DFT results

When ordered Sc2Si0.5Ge0.5O5 [I-4m2] is calculated with DFT-HSE06 (remark: doubtful: it includes the strain energy of another functional's geometry), the energy of mixing from Sc2SiO5 and Sc2GeO5 in the I41/amd structure is 2.923 meV/atom.